HSE06 on r²SCAN geometries run on non-crystalline In–Ga–Zn oxide with [In]:[Ga]:[Zn] = 1:3:2, Ga atom (neighbours O at 1.82, 1.85, 1.85 and 1.92 Å; nearest metal In at 3.01 Å; 4.56 Å from the defect) at an O vacancy with one H 2.4 Å away (charge 0; as H on metal; the missing O was bonded to 2 In, 1 Ga and 1 Zn; the metals nearest to the vacant site are In at 2.0 Å, In at 2.1 Å, Ga at 2.2 Å, Zn at 2.5 Å and Zn at 3.6 Å) (remark: not checked against measurements; a learned potential made the glass; this method's Ga and In couplings were 30 to 70% too small in two measured radicals; the isotropic part lacks core polarization; this form is never the stable one in HSE06) finished: isotropic ⁶⁹Ga hyperfine coupling = 119 MHz, principal ⁶⁹Ga hyperfine value (smallest in size) = 113 MHz, principal ⁶⁹Ga hyperfine value (middle in size) = 113 MHz, principal ⁶⁹Ga hyperfine value (largest in size) = 131 MHz
r²SCAN run on non-crystalline In–Ga–Zn oxide with [In]:[Ga]:[Zn] = 1:2:1, Ga atom (neighbours O at 1.84, 1.89 and 2.14 Å; H at 1.99 Å; nearest metal Zn at 2.73 Å; 1.87 Å from the defect) with the most spin in its sphere at an O vacancy holding one H (charge 0; as H on metal; the missing O was bonded to 2 Ga and 1 Zn; nearest metals Ga at 1.7 Å, Ga at 1.9 Å, Zn at 2.6 Å, Ga at 3.0 Å and Ga at 3.2 Å) (remark: not checked against measurements; a learned potential made the glass; it may ionize in a larger cell; this method's Ga and In couplings were 30 to 70% too small in two measured radicals; the isotropic part lacks core polarization; this form is never the stable one in HSE06) finished: isotropic ⁶⁹Ga hyperfine coupling = 3468 MHz, principal ⁶⁹Ga hyperfine value (smallest in size) = 3405 MHz, principal ⁶⁹Ga hyperfine value (middle in size) = 3408 MHz, principal ⁶⁹Ga hyperfine value (largest in size) = 3592 MHz
HSE06 on r²SCAN geometries run on amorphous In-Ga-Zn oxide (In:Ga:Zn = 1:3:6), Ga atom (neighbours O at 1.87, 1.89, 1.95 and 2.00 Å; nearest metal Ga at 2.68 Å; 3.56 Å from the defect) at an O vacancy holding one H (charge 0; as H on metal; the missing O was bonded to 1 Ga and 3 Zn; nearest metals Zn at 1.5 Å, Ga at 2.0 Å, Zn at 2.5 Å, Ga at 3.1 Å and Zn at 3.1 Å) (remark: not checked against measurements; a learned potential made the glass; this method's Ga and In couplings were 30 to 70% too small in two measured radicals; the isotropic part lacks core polarization; this form is never the stable one in HSE06) finished: isotropic ⁶⁹Ga hyperfine coupling = 355 MHz, principal ⁶⁹Ga hyperfine value (smallest in size) = 322 MHz, principal ⁶⁹Ga hyperfine value (middle in size) = 324 MHz, principal ⁶⁹Ga hyperfine value (largest in size) = 420 MHz
r²SCAN run on non-crystalline In–Ga–Zn oxide with [In]:[Ga]:[Zn] = 1:4:1, Ga atom (neighbours O at 1.88, 1.90 and 1.90 Å; nearest metal Ga at 2.66 Å; 1.44 Å from the defect) at an O vacancy with one H 3.0 Å away (charge 0; as a hydroxyl; the missing O was bonded to 1 In and 2 Ga; the metals nearest to the vacant site are Ga at 1.4 Å, In at 1.7 Å, Ga at 1.7 Å, Ga at 3.3 Å and Ga at 3.4 Å) (remark: not checked against measurements; a learned potential made the glass; it may ionize in a larger cell; this method's Ga and In couplings were 30 to 70% too small in two measured radicals; the isotropic part lacks core polarization) finished: isotropic ⁶⁹Ga hyperfine coupling = -182 MHz, principal ⁶⁹Ga hyperfine value (smallest in size) = -145 MHz, principal ⁶⁹Ga hyperfine value (middle in size) = -199 MHz, principal ⁶⁹Ga hyperfine value (largest in size) = -204 MHz